First-principles data

When an isolated slab with 6 metal-atom layers built from bulk ferroelectric Pca21 HfO$_{2}$ in the (111) orientation (polar axis c, with 1 × (OH⁻ added on the positive face and H⁺ added on the negative face), doped with 1 Al for Hf and 1 interstitial H per 45 Å² cell, dopants in the outermost cation layer at the polarization's positive face) is calculated with r²SCAN on r²SCAN+rVV10 geometries (remark: not checked against measurements), the solution energy (corundum and H$_{2}$O consumed, monoclinic HfO$_{2}$ formed) is -0.391 eV per Al. When anatase TiO$_{2}$ (101) (bulk I41/amd, free-standing slab, 6 cation layers) (2×1 cell, bare, 2 Al on Ti sites and 1 O vacancy per 39 Å² cell, dopants in the middle layers) is calculated with r²SCAN on r²SCAN+rVV10 geometries (remark: not checked against measurements), the solution energy (taking up corundum and giving off rutile TiO2) is 0.844 eV per Al and the abs. change in face-to-face E$_{vac}$ offset (doped vs. undoped) is 0.17 eV.